Simulation summary

alpha-alumina, Mo-on-Al substitution (Mo_Al), charge 0, spin 3/2, about C3 symmetry, nucleus: O with 3 Al at 1.84 to 2.02 Å and 1 Mo at 2.08 Å, 2.08 Å from the atom with the most spin, mean of 3 alike by PBEsol on HSE06 geometries -> isotropic part of the ¹⁷O hyperfine tensor -0.35 MHz, A_dip(¹⁷O) (A∥ = A_iso + 2A_dip) 1.58 MHz, quadrupolar coupling constant χ of oxygen-17 2.28 MHz, net spin within the atom's Voronoi cell 0.077 electrons
wurtzite gallium nitride (No. 186), interstitial Pt atom (Pt_i), charge +3, spin 1/2, about C1 symmetry, nucleus: N with 4 Ga at 1.98 to 2.03 Å and 1 Pt at 2.37 Å, 2.37 Å from the atom with the most spin by DFT-HSE06 (remark: this charge is never the stable one) -> PAW-sphere p spin population of the atom 0.109 electrons
rutile germanium dioxide, N-on-O substitution (N_O), net spin moment: 1 μB for charge +2, 0 μB for charge +1, metastable defect configuration for charge +2 by DD-r2SCAN (remark: one charge is never the lowest (negative U); such values missed their lab check) -> effective phonon energy ħΩ in charge state +2, along the +2/+1 configuration coordinate 36 meV, relaxation energy in charge state +1, from the equilibrium geometry of charge state +2 2.26 eV, mean number of phonons emitted (Huang–Rhys factor) on relaxing in charge state +1 from the charge +2 geometry 41, effective phonon energy ħΩ in charge state +1, along the +2/+1 configuration coordinate 52 meV, FWHM at 0 K of the luminescence from electron capture by a centre of charge +2 0.65 eV
Bi substitutional at the Mo site of freestanding single-layer 2H-MoTe2 by DFT-HSE06 (remark: a lower bound, as the guest's own compounds aren't counted; not checked against measurements) -> defect formation energy in the neutral charge state, Mo-rich limit, elemental solid Bi reference 4.03 eV, defect formation energy in the neutral charge state, Te-rich limit, elemental solid Bi reference 3.03 eV
interstitially incorporated In in amorphous TiO2, EF = E_CBM − Eg/2 by r2SCAN+rVV10 on r2SCAN geometries (remark: not checked against measurements; a learned potential made the glass) -> energetically favored charge state 3 e
Mo substituting for Al at the Σ11 (113)[1-10] symmetric tilt grain boundary of L1₂ Al3Sc, 1.81 at/nm² of solute by PBEsol + Landauer transport (remark: the same calculation in r2SCAN missed its lab check on pure metals' clean boundaries; may not be converged) -> ΔRA relative to the clean boundary -0.11 fΩ m², areal resistance 1.60 fΩ m², mean reflection coefficient for electrons 48.0 %, ballistic Landauer conductance per unit area 0.2993 ×10¹⁵ S/m²
amorphous mixed oxide of indium, gallium and zinc in the atomic proportions 1:3:6, O atom (bonded to 4 Zn at 1.94 to 2.02 Å), pristine structure from quench run 7 by HSE06 on r2SCAN geometries (remark: such values missed their lab check; a learned potential made the glass) -> C_Q(¹⁷O) 2.38 MHz
subsurface boron occupying an interstitial position in Si-terminated PtSi(011), b<a<c axes, B at 1.3 atoms per nm², lowest-energy site in the 0–2.37 Å depth range by rev-vdW-DF2 (remark: this method missed its lab check on pure metals; a host atom moved far off its site; reference state: metastable, as a structure with a displaced host atom lies lower) -> ΔE relative to on-surface B 0.48 eV
bare Si(111), with adatoms and rest atoms (2×2), O atom (in CO; bonded to C) of reacted CO (inserted into a surface Si-Si bond), coverage 0.65 per nm² by PBEsol ΔSCF on r2SCAN+rVV10 geometries (remark: the real surface's full reconstruction is left out; other products may be lower; less sure, as electrons probably drifted into a level that the hole pulls down) -> EB(O 1s) (adsorbate-free surface E_vac = 0, calibrated to one experimental line) 535.92 eV
TiSi2 (Cmcm), Sc on Ti's site, rich limits set by the pure elements or spontaneous vacancies, ignoring other compounds by RPBE on r2SCAN geometries (remark: not checked against measurements) -> solution energy of Sc under Ti-rich conditions, relative to bulk Sc 0.00 eV, solution energy of Sc under Si-rich conditions, relative to bulk Sc -1.38 eV
low-cristobalite SiO2(101) carrying 4.9 single (Q³) SiOH groups per 100 Å², reaction O-AlEt2* + H2O2 → O-AlEt(OOH)* + C2H6 (co-reactant's ligand exchange; following O-H* + AlEt3 → O-AlEt2* + C2H6; the grafted Al is bonded to one O and one OH of the surface), 1.63 nm² surface cell by transition-state theory on HSE06-D3(BJ)//r2SCAN+rVV10 with a ωB97M-V cluster correction (remark: r2SCAN+rVV10 missed its lab check on barriers) -> log10 surface reaction rate constant (s⁻¹, from the adsorbed state, 300 °C) 5.2, log10 surface reaction rate constant (s⁻¹, from the adsorbed state, 400 °C) 6.3
clean Ir(111), reaction Ru(EtCp)2 → C14H17Ru* + H* (dissociative adsorption), surface cell area 1.02 nm² by transition-state theory on rev-vdW-DF2//r2SCAN+rVV10 (remark: r2SCAN+rVV10 missed its lab check on barriers; a lower path may exist; other bonds change too) -> log10 k_ads→TS (k in s⁻¹) at 100 °C 2.4, log10 k_ads→TS (k in s⁻¹) at 200 °C 4.5, log10 k_ads→TS (k in s⁻¹) at 300 °C 5.9, log10 k_ads→TS (k in s⁻¹) at 400 °C 6.9
(100)-oriented Si0.5Ge0.5 with a 2×1 surface whose dimer atoms each carry one Cl, etch step (*Si)SiCl3 + *Ge-Cl → *Si-*Ge + SiCl4(g), where the two that stay were already bonded before the step (SiCl4 leaving, with a neighbour's Cl; once the site has reacted with 2 HCl), before its 2.38 Å bond breaks, the reacting Si has bonded neighbors Cl at 2.04, 2.04, 2.04 Å and Si at 2.38 Å, simulation cell area 1.22 nm² by RPBE//r2SCAN+rVV10 (remark: not checked against measurements; includes the strain of a crowded layer; may include the relief of strain in an etched pit; one random arrangement of the alloy) -> ΔE_rxn to the adsorbed (pre-desorption) products -0.55 eV
amorphous Al2O3 on amorphous In3GaZn2O8, O atom (bonded to 1 H at 0.99 Å and 2 Al at 1.79 to 1.86 Å; bonded to the added H; 0.4 Å into the amorphous In3GaZn2O8 from the interface) at C on O's site with added H (charge +7; 0.6 Å into the amorphous In3GaZn2O8 from the interface) in a stack by HSE06 ΔSCF (remark: atoms' shifts narrowly missed their lab check; one small model of the interface; includes a wider rearrangement of the stack; an unsure alignment; atoms move off their sites) -> EB(O 1s, with defect) − EB(O 1s, same atom without defect) 2.25 eV
amorphous ternary oxide containing indium and gallium in a mole ratio of 2 to 1, In atom (with a share of the trapped electrons; neighbours O at 2.07, 2.19, 2.25 and 2.28 Å; nearest metal Ga at 2.68 Å; 1.69 Å from the defect) at an O vacancy (charge 0; the missing O was bonded to 2 In and 2 Ga; nearest metals In at 1.7 Å, Ga at 1.7 Å, In at 2.1 Å, Ga at 2.9 Å and Ga at 3.6 Å) by LAK ΔSCF on r2SCAN geometries (remark: not checked against measurements; a learned potential made the glass; includes a lasting rearrangement of the glass) -> In 3d binding energy relative to the average for indium in the defect-free film -0.14 eV
ZrO2:Y,Gd (P21/c monoclinic), Y on 3.12% and Gd on 3.12% of cation sites, compensating vacancies on 1.56% of O sites, cell and ions relaxed to zero stress, single Zr30YGdO63 SQS cell by HSE06 on r2SCAN+rVV10 geometries (remark: not checked against measurements) -> total energy relative to the ferroelectric orthorhombic phase (Pca21) -53.5 meV per formula unit